crystal & space group & case & functional & remark & E_surf [J/m²] \\
\hline
NbTiSi4 & #12 & (001)-oriented surface, 7.2 Å film & DFT-PBEsol & - & 1.81 \\
ScZrTi2P2 & I4mm & (100) surface, 3.7 Å film & HSE12s & doubtful: it includes the strain energy of another functional's geometry & 2.11 \\
In2Ag3La & #194 & (10-10)-oriented surface, 8.3 Å film & vdW-DF3-opt1 & doubtful: it includes the strain energy of another functional's geometry & 0.98 \\
Zn5Se2Te3 & #44 & (100)-oriented surface, 6.3 Å film & SevenNet-l3i5 (machine-learned potential) & - & 0.27 \\
Sn4RhLa2 & #38 & (010)-oriented surface, 6.9 Å film & DFT-PBEsol & doubtful: the cell's symmetry or starting geometry may have kept it from a lower structure & 1.17 \\
Mg4Ca5Sr & #123 & (110)-oriented surface, 11.1 Å film & DFT-r2SCAN & - & 0.56 \\
PtNi2Ga & I-4m2 & (100) surface, 5.6 Å film & DFT-HSE06 & doubtful: it includes the strain energy of another functional's geometry & 1.90 \\
CoPd2 & Immm & (001) surface, 8.1 Å film & DFT-r2SCAN & - & 1.74 \\